Calculated properties

At the PBEsol level, a Ti-for-Ga substitution (site 3 of 3) in ordered Ga₀.₅Al₀.₅As (P3m1) (1 in 9) (remark: doubtful) shows a total spin moment per cell of 1 Bohr magnetons.
According to PET-OMat-S (machine-learned potential), TiNbSiGe (Cm) has a heat of formation of -0.40 eV atom⁻¹.
According to PBE, a neutral Ti-on-Zr antisite (site 2 of 2) in Zr2TiPtSi4 (Pm) (32-atom cell) has a mean radial displacement of the defect's first coordination shell (positive outward) of -0.067 Å and a greatest distance moved by any host atom of 0.093 Å.
At the PBEsol level, a thin (100)-oriented layer of Pd₂Au₃ (about 8 Å thick ({211} on the underlying cubic axes), with Pt for the outermost Pd) shows an average distance from each atom to its closest neighbor of 2.734 Å, a separation of the outermost nuclei along the surface normal of 6.917 Å and a substituent–host NN distance in the slab of 2.707 Å.
According to PBEsol, a neutral Ta vacancy defect in LiNbO3-type LiTaO₃ (40-atom cell) has a total spin moment per cell of 4.999 Bohr magnetons and a maximum spin magnetic moment on a single atom of 0.822 Bohr magnetons.
According to HSE06@PBE, the monoclinic Ga₂S₃(010) surface (9.8 Å film) has a conduction band minimum below the vacuum level of 4.13 eV.
According to PET-OMAD-S (machine-learned potential), a neutral C interstitial in Ba (Im-3m) (32-atom cell, from the pure elements) has a defect formation enthalpy ΔHf of 1.85 eV.
According to PET-MAD-S 1.6 (machine-learned potential), a N-for-C substitution in Si₉C (R3m) (1 in 4) has a substitution energy E_sub of -1.67 eV.